First-principles data

Crystal & System & Method & Remark & Result \\
\hline
amorphous Al2O3 with 7.2 OH per nm² & reaction [C5H7O2]* + Mo(PhEt)2 → [C5H7O2]Mo(PhEt)* + PhEt (Mo(PhEt)2 = bis(ethylbenzene)molybdenum) at a full inhibitor layer of acetylacetone (enol) (bound by Hacac + OH* → C5H7O2* + H2O; 3.6 per nm²), less one molecule per cell,, 1.11 nm² cell & r²SCAN+rVV10 & not checked against measurements; a lower path may exist; from a constrained structure, not a true saddle; one patch of a glass that a learned potential made; the slab has a lower form & E$_{TS}$ relative to the separated reactants 2.25 eV \\
a (100) superlattice of rutile TiO2 and SnO2 & 2 and 1 cation planes in turn, stress-free, space group Pnn2, the ideal rutile cell's axes, single domain at 0 K and fixed strain & DFT-LDA & the same calculation in r2SCAN+rVV10 missed its lab check; the rutile cell can't hold a distortion that may lower it; functionals disagree on how polar it is; the cell is polar, so this may be a frozen ferroelectric's response; undoped rutile TiO2 comes out much too soft & mean static dielectric constant ε$_{0}$ 202; static dielectric constant along the stacking direction 31.4; static dielectric constant along a 31.4; static ε$_{r}$ along b 42.2; zero-frequency relative permittivity for E ∥ c 530 \\
MgO & zirconium atom occupying a magnesium lattice site, growth conditions chosen to minimise the dopant's formation energy, chemical potentials of -0.15 eV (Zr) and -0.27 eV (Mg) referenced to the elements & r²SCAN with HSE06 band edges & not checked against measurements & E$_{f}$(q = +2, E$_{F}$ = E$_{VBM}$) -6.98 eV; E$_{f}$(q = +1, E$_{F}$ = E$_{VBM}$) -2.03 eV; E$_{f}$(q = 0, E$_{F}$ = E$_{VBM}$) 3.86 eV; E$_{f}$(q = -1, E$_{F}$ = E$_{VBM}$) 10.61 eV; formation energy with the Fermi level at midgap -0.44 eV \\
P–S bond cleavage on electron attachment to gas-phase PS giving S⁻ and neutral P & - & ωB97M-V//ωB97X-D3(BJ) & not checked against measurements & minimum energy thermochemically required for the reaction at 0 K 2.48 eV \\
gas-phase dissociative electron attachment e⁻ + GaMe2(tBu) → GaMe(tBu) + CH3⁻ & - & PBE0-D3(BJ)//ωB97X-D3(BJ) & not checked against measurements & minimum energy thermochemically required for the reaction at 0 K 3.14 eV \\
Ag(111) bearing 3.5 terrace F per nm² & etch step *AgF + *F → AgF2(g) (the Ag is an adatom, and takes F from the terrace), A = 1.15 nm² per surface cell & rev-vdW-DF2//r²SCAN+rVV10 & not checked against measurements; a lower path may exist; the open-shell product is less sure & maximum energy climb along the path through desorption, from any state to a later one 3.15 eV \\
the aqueous equilibrium [MoO4]²⁻ + C3H4O4 ⇌ [MoO3(C3H2O4)(H2O)]²⁻ & ligand, in any protonation state: malonate & ωB97M-V/SMD//B3LYP-D4 with no outer waters & not checked against measurements, and ωB97M-V/SMD's mean absolute error on binding constants is 8.1 log units & logarithm of the equilibrium constant (log_10 K) at 25 °C 4.9; standard Gibbs energy of reaction (Δ$_{r}$G°) at 25 °C -27.8 kJ/mol \\
one lead atom on an unsupported 1H-TaS$_{2}$ monolayer with a pair of sulfur vacancies stacked directly above one another in the two faces & at its landing site & rev-vdW-DF2 & the same calculation in r2SCAN+rVV10 missed its lab check & perpendicular distance from the mid-plane of the sheet 2.73 Å \\